Within r2SCAN+rVV10, the reaction RuCp2 → C10H9Ru* + H* (by C-H scission, on the surface's metal atoms; RuCp2 = bis(cyclopentadienyl)ruthenium) at a full inhibitor layer of pyridine (bound by pyridine → C5H4N* + ½ H2; 4.5 per nm²) on bare TiN(100) slab (1.78 nm² cell) (remark: not checked against measurements; from a constrained structure, not a true saddle; other bonds change too) is found to have a ΔE‡ relative to the separated reactants of 4.13 eV, an activation barrier relative to the adsorbed state of 4.76 eV and an ETS(inhibited) − ETS(uninhibited), each at its best site of 3.39 eV.
The reaction O-H* + Zr(NMe2)4 → O-Zr(NMe2)3* + HNMe2 (Zr(NMe2)4 = tetrakis(dimethylamido)zirconium) at a full inhibitor layer of acetic acid (bound by AcOH + OH* → C2H3O2* + H2O; 3.4 per nm²), less one molecule per cell, on amorphous SiO2 with 4.1 OH per nm² (1.45 nm² cell) was studied in optB88-vdW//r2SCAN+rVV10 (remark: not checked against measurements; from a constrained structure, not a true saddle; one patch of a glass that a learned potential made; the slab has a lower form), where its ΔE‡ relative to the separated reactants equals -1.23 eV and its activation barrier relative to the adsorbed state equals -0.04 eV.
Within optB88-vdW//r2SCAN+rVV10, the reaction Ru(PhEt)(Et-chd) → Ru(PhEt)* + Et-chd* (Ru(PhEt)(Et-chd) = (1-ethyl-1,4-cyclohexadiene)(ethylbenzene)ruthenium) at a full inhibitor layer of (dimethylamino)trimethylsilane (bound by SiMe3(NMe2) → SiC5H14N* + ½ H2; 1.9 per nm²) on clean ruthenium (0001) surface (1.57 nm² cell) (remark: not checked against measurements; from a constrained structure, not a true saddle; the inhibitors move aside, over an unknown barrier) is found to have a ΔE‡ relative to the separated reactants of 1.93 eV, an activation barrier relative to the adsorbed state of 2.62 eV and an ETS(inhibited) − ETS(uninhibited), each at its best site of 3.75 eV.
The reaction [C5H14NSi]* + AlEt3 → Et* + [C5H14NSi]AlEt2* (AlEt3 = triethylaluminium) at a full inhibitor layer of (dimethylamino)trimethylsilane (bound by SiMe3(NMe2) → SiC5H14N* + ½ H2; 2.0 per nm²) on clean tungsten (110) surface (1.48 nm² cell) was studied in optB88-vdW//r2SCAN+rVV10 (remark: not checked against measurements), where its ΔE‡ relative to the separated reactants equals 1.22 eV, its activation barrier relative to the adsorbed state equals 1.98 eV and its reaction energy from the separated reactants to the adsorbed products equals 0.19 eV.
The reaction Hf(MeCp)2Me2 → Hf(MeCp)2Me* + Me* (Hf(MeCp)2Me2 = dimethylbis(methylcyclopentadienyl)hafnium) on a-Al₂O₃ with a surface OH coverage of 7.2 per nm² (2.22 nm² cell) was studied in rev-vdW-DF2//r2SCAN+rVV10 (remark: r2SCAN+rVV10 missed its lab check on barriers; a lower path may exist; one patch of a glass that a learned potential made; the slab has a lower form), where its ΔE‡ relative to the separated reactants equals 0.16 eV.
Within HSE06-D3(BJ)//r2SCAN+rVV10 with a ωB97M-V cluster correction, the etch step (*N)ZrF3 + HF(g) → *NH + ZrF4(g) (HF breaking the last Zr-N back bond; once the site has reacted with 2 HF; Zr in place of the reacting Si atom; the site also has a dative bond to *NH2) on (0001) surface of β-Si₃N₄ terminated by NH₂ (6.0 nm⁻²) and NH (6.0 nm⁻²) (1.50 nm² cell) (remark: r2SCAN+rVV10 missed its lab check on barriers) is found to have a saddle-point energy relative to the separated-reactant asymptote of 0.38 eV, an Ea,rev (from adsorbed products) of 1.91 eV and an overall reaction barrier, taken as the greatest climb from any state to a later one on the energy profile including desorption of 2.05 eV.
Within rev-vdW-DF2//r2SCAN+rVV10, the reaction Hf(NEtMe)4 → Hf(NEtMe)3* + NEtMe* (Hf(NEtMe)4 = tetrakis(ethylmethylamido)hafnium) at a full inhibitor layer of ethanol (bound by EtOH → C2H5O* + ½ H2; 4.7 per nm²) on clean copper (111) surface (1.48 nm² cell) (remark: not checked against measurements; from a constrained structure, not a true saddle; the inhibitors move aside, over an unknown barrier) is found to have a ΔE‡ relative to the separated reactants of 0.54 eV, an activation barrier relative to the adsorbed state of 1.17 eV and an ETS(inhibited) − ETS(uninhibited), each at its best site of 1.40 eV.
Within HSE06-D3(BJ)//r2SCAN+rVV10, the reaction O-H* + Ru(tmm)(CO)3 → O-Ru(CO)3(tmm·H)* (Ru(tmm)(CO)3 = tricarbonyl(trimethylenemethane)ruthenium) at a full inhibitor layer of acetylacetone (enol) (bound by Hacac + OH* → C5H7O2* + H2O; 3.3 per nm²), less one molecule per cell, on a-HfO₂ with a surface OH coverage of 6.7 per nm² (1.19 nm² cell) (remark: not checked against measurements; a higher saddle may lie on the way; an unconfirmed saddle; one patch of a glass that a learned potential made) is found to have a ΔE‡ relative to the separated reactants of 1.47 eV, an activation barrier relative to the adsorbed state of 2.03 eV and an ETS(inhibited) − ETS(uninhibited), each at its best site of 1.07 eV.